DFT results

At the GGA-PBEsol level, adsorbed Cl* on the (111) facet of Cu in Fm-3m (Cl* on the hcp site in the middle of the terrace (CN = 3 to terrace Cu), one adsorbate per 7.6 Å step length, non-reconstructed (332) vicinal slab, 11.7 Å terraces, close-packed B-step with a triangular microfacet) shows a perpendicular distance d⊥ above the bulk-terminated terrace of 1.80 Å and a d_min(Cl-Cu) of 2.34 Å.
At the GGA-PBEsol level, adsorbed S* on the (111) facet of Pt in Fm-3m (fcc-hollow adsorption of S midway between close-packed steps (type B, triangular microfacet), 3-fold coordinated by terrace Pt, S–S spacing 8.3 Å in the step direction, unreconstructed vicinal (332) with 12.8 Å terraces) shows a perpendicular distance d⊥ above the bulk-terminated terrace of 1.56 Å and a d_min(S-Pt) of 2.25 Å.
According to GGA-PBEsol, a foreign In atom on the (111) crystal face of Pd in Fm-3m (13.4 Å terraces separated by type-A steps on unreconstructed (557), with one In atom adsorbed in a threefold fcc terrace hollow for every 8.2 Å of step) has a perpendicular distance d⊥ above the bulk-terminated terrace of 2.15 Å and a d_min(In-Pd) of 2.66 Å.
According to GGA-PBEsol, the solute Si on the (110) surface of Mo in Im-3m (unreconstructed, with the step along [1-11], on the vicinal (5 4 -1) surface with terraces 11.5 Å wide, one Si per 8.1 Å of step, with Si in place of a top-layer Mo atom in the terrace's middle) has a perpendicular distance d⊥ above the bulk-terminated terrace of -0.05 Å and a d_min(Si-Mo) of 2.69 Å.
According to GGA-PBEsol, a foreign Al atom on the (0001) crystal face of Ru in P63/mmc (unreconstructed vicinal (01-19) surface, close-packed A-type step (square microfacet), alternating A and B steps, average terrace width 10.5 Å, one Al per 8.1 Å of step length, Al adatom at an hcp hollow site on the terrace) has a perpendicular distance d⊥ above the bulk-terminated terrace of 1.83 Å and a d_min(Al-Ru) of 2.47 Å.
According to GGA-PBEsol, a foreign Ag atom on the (111) crystal face of Ni in Fm-3m ((332) vicinal, no reconstruction, step B (close-packed, triangular microfacet), 11.3 Å terraces, Ag_ad on the terrace (fcc hollow), 1 Ag/7.3 Å of step) has a perpendicular distance d⊥ above the bulk-terminated terrace of 2.04 Å and a d_min(Ag-Ni) of 2.53 Å.